Calculated properties

| Compound | Space group | Case | Method | Result |
|---|---|---|---|---|
| Fe3ZnCd2 | P4/mmm | - | DFT-LDA | orbital magnetic moment of the most magnetic element 0.073 Bohr magnetons; Poisson's ratio from the Hill-averaged bulk and shear moduli 0.324; longitudinal wave velocity of the polycrystalline aggregate 4.985 km s⁻¹; polycrystalline shear wave velocity 2.546 km s⁻¹; Debye characteristic temperature from elastic data 356.4 K |
| CoIrHfSc | F-43m | (110) biaxial strain, ε = -1% | GGA-PBEsol | orbital magnetic moment of the most magnetic element 0.041 Bohr magnetons; energy relative to the unstrained structure 2.736 meV/atom; average in-plane stress (σxx + σyy)/2 (tensile > 0) -2.757 GPa |
| FePt2Ni | P4/mmm | - | DFT-LDA | orbital magnetic moment of the most magnetic element 0.091 Bohr magnetons |
| Al2Ir2FeMnNb2 | P-4m2 | - | DFT-LDA | orbital magnetic moment of the most magnetic element -0.015 Bohr magnetons; Poisson's ratio from the Hill-averaged bulk and shear moduli 0.328; longitudinal wave velocity of the polycrystalline aggregate 5.827 km s⁻¹; polycrystalline shear wave velocity 2.950 km s⁻¹; Debye characteristic temperature from elastic data 412.4 K |